Simulation summary

Task: estimate the RPBE//r²SCAN+rVV10 result for the etch step (*N)2SiF2 + FNO(g) → (*N)SiF3 + *N(NO) (FNO breaking the Si-N back bond; once the site has reacted with 1 HF) on amorphous Si3N4 with 4.3 F and 4.3 NH per nm² (at the Si that starts bonded to F at 1.58, F at 1.58, N at 1.72 and N at 1.74 Å, whose 1.72 Å bond breaks, 1.16 nm² cell) (remark: not checked against measurements; its edge-sharing tetrahedra may be unusually reactive; one patch of a glass that a learned potential made; one site of one small amorphous model; the surface is metastable, as it has a lower form).
Answer: ΔE$_{rxn}$ from isolated reactants to product -0.34 eV

Task: estimate the PBEsol ΔSCF on r²SCAN geometries result for In on Si's site next to Zn on Si's site in diamond cubic Si (space group Fd-3m) (charge -1, atom: In with 3 Si at 2.52 Å and 1 Zn at 2.85 Å, part of the defect) (remark: such values missed their lab check, which had only other elements; one k-point can split like atoms by about 0.3 eV; less sure, as charge may have moved towards the hole).
Answer: In 3d XPS chemical shift vs. In on the Si site (q = -1) 0.56 eV

Task: estimate the LAK on r²SCAN geometries result for an O atom (bonded to 3 In and 1 Ga; to 2 In and 1 Ga without the defect; 2.65 Å from the defect) at an O vacancy (charge 0; the missing O was bonded to 2 In and 2 Ga; nearest metals Ga at 1.7 Å, In at 1.8 Å, In at 2.4 Å, Ga at 2.5 Å and In at 3.3 Å) in amorphous InGaZnO4 of low density (5.53 g/cm³) (remark: such values missed their lab check; a learned potential made the glass).
Answer: ¹⁷O NMR quadrupolar coupling parameter C_Q 2.51 MHz

Task: estimate the DD-PBE0 result for F on O's site in amorphous In-Ga-Zn oxide (In:Ga:Zn = 2:1:3) (at an O site originally bonded to In at 2.05 Å, Zn at 2.16 Å, In at 2.28 Å, In at 2.29 Å, Fermi level at the conduction band minimum, against ½F2 and ½O2) (remark: a learned potential made the glass; not checked against measurements; one site in one model; the ion has left its site, so it's more like an interstitial near a neutral vacancy).
Answer: formation energy of the defect in the -1 charge state 0.94 eV